{"formula": "Sb2Te3 (antimony telluride)", "case": "two-dimensional structure", "xc": "revPBE", "theoretical bandgap [eV]": 0.65}
{"formula": "Mo4 Nb1", "sg": "R-3m", "xc": "PET-OMAD-S (machine-learned potential)", "bulk modulus B [GPa]": 224}
{"formula": "C7 Ta6 W1", "sg": "C2/m", "xc": "r²SCAN", "formation energy per atom [eV per atom]": -0.58}
{"formula": "ordered Sn0.25Ge0.75O2", "sg": "Cmmm", "case": "+2.4% uniaxial strain along [010]", "xc": "revPBE+D3(BJ)", "electron effective mass [m_0]": 0.19}